HSE06 gives an As–Zn defect pair (AsGa–ZnGa) in ZB gallium arsenide (minimum-energy configuration at every charge state) a change in formation energy at a hydrostatic volume change of -1.5% (charge -1, Fermi level at the valence band top) of 69 meV, a change in formation energy at a hydrostatic volume change of +1.5% (charge -1, Fermi level at the valence band top) of -69 meV, a change in formation energy at -2% biaxial strain in the (001) plane in the most favourable orientation (charge -1, Fermi level at the valence band top) of -8 meV, a change in formation energy at +2% biaxial strain in the (001) plane in the most favourable orientation (charge -1, Fermi level at the valence band top) of -268 meV, a change in formation energy at -1% strain under uniaxial stress along [110] in the most favourable orientation (charge -1, Fermi level at the valence band top) of -58 meV and a change in formation energy at +1% strain under uniaxial stress along [110] in the most favourable orientation (charge -1, Fermi level at the valence band top) of -86 meV.

HISS predicts that Ga vacancy near the interface of coherently strained Al0.5Ga0.5N on GaN(0001) (GaN side of interface 2, the N-face (000-1) of GaN facing Al0.5Ga0.5N, 4.2 Å in, 4 N neighbours) (remark: one site in one model; the defect moves or rebonds away from this site; the same calculation in HSE06 missed its lab check) has an effective correlation energy U (charge +3) of 0.88 eV.

HSE06 gives a S–Sn defect pair (SO–SnSi) in α-quartz silica (minimum-energy configuration at every charge state) (remark: not checked against measurements) a transition level above valence band (0/-1) of 6.06 eV, a pressure coefficient of the transition level's height above the valence band (0/-1) of 67 meV/GPa and a pressure coefficient of the transition level's depth below the conduction band (0/-1) of 38 meV/GPa.

HSE06 gives a Si vacancy with added H near the interface of pseudomorphic Si0.75Ge0.25 on Si(001) (Si side of interface 1, d = 3.4 Å) (remark: one site in one model; not checked against measurements) a binding energy (positive if bound) relative to interstitial H 6.8 Å into the Si (Fermi level at the CBM of Si0.75Ge0.25) of 1.69 eV.

HSE06 on r2SCAN geometries predicts that a hydroxyl's H at interstitial H (charge +1) in non-crystalline In–Ga–Zn oxide with [In]:[Ga]:[Zn] = 3:1:2 (remark: such values missed their lab check, which had only other elements; a learned potential made the glass; some sites aren't minima in HSE06; some sites include a lasting rearrangement of the glass) has a size of the quadrupole coupling C_Q of ²H (mean over the 6 sites where its O is bonded to 3 In) of 0.251 MHz.

RPBE//rev-vdW-DF2 gives the reaction SiHCl3* → SiHCl2* + Cl* on Ni/Si-terminated NiSi(111) precovered with 1.9 acac per nm² (1.54 nm² cell, acac: acetylacetonate) (remark: the path may rise further; only an estimate, as no saddle converged) a reverse activation barrier from the separately adsorbed products of 1.77 eV and an energy of the transition state relative to the gas-phase reactant of 1.25 eV.

r2SCAN gives a Si–Ti defect pair (SiN–TiSi) in β-silicon nitride [P6_3/m, #176] (q = +1, N site (3 × Si, 1.73 Å)) (remark: such values missed their lab check) an initial-state N 1s binding-energy shift from the perfect crystal (one atom 3.4 Å from the defect's centre, the higher in value of 2 sorts there) of 1.11 eV, an initial-state N 1s binding-energy shift from the perfect crystal (one atom 3.6 Å from the defect's centre) of 0.41 eV and an initial-state N 1s binding-energy shift from the perfect crystal (one atom 4.0 Å from the defect's centre) of 0.42 eV.

PBEsol gives a single tantalum adatom on ruthenium (0001) subjected to 1.5% in-plane biaxial compression (remark: the same calculation in r2SCAN+rVV10 missed its lab check on metal adatoms) an adsorption energy from the free atom (negative if bound) of -8.499 eV.

r2SCAN gives interstitial H near the interface of SiO2 on Si0.75Ge0.25(110) strained to Si (1.3 Å into the amorphous SiO2 from interface 1, bonded to 1 O at charge +1, bonded to 1 Si at charge -1) (remark: one site in one model; shallow levels aren't counted; its rebonding leaves an atom further out short of a bond) a stable charge with the Fermi level at the VBM of Si0.75Ge0.25 of 1 e and a stable charge with the Fermi level at the CBM of Si0.75Ge0.25 of -1 e.

rev-vdW-DF2 on r2SCAN+rVV10 geometries gives single Nb atom on free-standing monolayer 1H-MoSe2 with a V_MoSe3 vacancy complex (one Mo and three neighbouring Se, cut from the upper face) (remark: the same calculation in r2SCAN+rVV10 missed its lab check) a binding energy (at its deepest site, against the free atom, positive if bound) of 8.52 eV, an energy relative to the free atom (at the transition state for passing through) of -8.23 eV, an energy relative to an adatom on the pristine sheet (at its deepest site) of -6.06 eV and an energy relative to an adatom on the pristine sheet (at the transition state for passing through) of -5.77 eV.

PBEsol ΔSCF on HSE06 geometries predicts that a Ga atom (bonded to 3 N at 1.92 to 2.01 Å and 1 O at 2.06 Å; 1.6 Å from the defect's centre; 0.7 Å into the Al0.25Ga0.75N from the interface at the metal face (0001) of Al0.25Ga0.75N) at a Ga dangling bond (backed by three N) with added F (charge 0; at the interface at the metal face (0001) of Al0.25Ga0.75N) in a stack of Al0.25Ga0.75N/SiO2 heterostructure formed on the polar surfaces of Al0.25Ga0.75N (remark: atoms' shifts narrowly missed their lab check; one small model of the interface; the passivant doesn't stay bonded at the defect; the defect has rebonded away from its first site) has a core-level Ga 2p binding-energy shift (relative to the mean line inside the Al0.25Ga0.75N without the defect) of 0.61 eV, an initial-state part of the Ga 2p shift (relative to the mean line inside the Al0.25Ga0.75N without the defect) of 0.37 eV and a final-state (screening) part of the Ga 2p shift (relative to the mean line inside the Al0.25Ga0.75N without the defect) of 0.24 eV.

r2SCAN gives an O atom (bonded to 1 In and 3 Zn; 2.76 Å from the defect) at two interstitial H from a split H2 (charge 0; as one H on metal and a hydroxyl; the metals nearest to either H are Zn at 1.7 Å, Zn at 1.8 Å, Zn at 2.2 Å, In at 2.6 Å and In at 2.8 Å) in amorphous In-Ga-Zn oxide (In:Ga:Zn = 2:1:3) (remark: such values missed their lab check; a learned potential made the glass) a quadrupole coupling C_Q of ¹⁷O of -2.05 MHz and a field-gradient asymmetry η of 0.38.